We ran r2SCAN meta-GGA on the C54 TiSi2(001) / 4 atomic planes of bcc W(110) / C54 TiSi2(001) junction (listed from the bottom up, matched at 4:11:4 surface cells, strained by up to 2.2%, each crystal's close-packed rows turned from the last one's by 13° then 13°, with a the shortest axis and c the longest) (remark: this method missed its lab check; an idealized interface; it has moments that may be an artifact) and found that its interfacial work of adhesion between W and the overlying TiSi2 is 4.29 J/m^2.
We ran RPBE//rev-vdW-DF2 on the reaction Al(CH3CH(CH2)CH3)3* + Co(tmeda)Cl2* → Al(CH3CH(CH2)CH3)3Cl* + Co(tmeda)Cl* on Al/Co-terminated CoAl(110) (tmeda: tetramethylethylenediamine) (remark: may include the slab's own magnetism; only an estimate, as no saddle converged) and found that its transition-state energy relative to the separately adsorbed reactants is 1.02 eV.
When the gas-phase reaction AsH2(vinyl) → AsH3 + C2H2 is calculated with r2SCAN-D4//PBE0-D3(BJ) (remark: not checked against measurements), the one-step activation enthalpy at 298 K is 347.6 kJ/mol.
We ran r2SCAN on r2SCAN+rVV10 geometries on an F atom (in F3S; bonded to S; one of 3 alike) of reacted SF6 (split into F3S (on N) and 3 × F (on Al)) on clean AlN(10-10) (surface coverage 1.08 nm⁻²) (remark: other products may be lower) and found that its ground-state partial charge on F from Bader analysis is -0.67 e and its range of initial-state F 1s core-level shifts among like atoms (max − min) is 0.30 eV.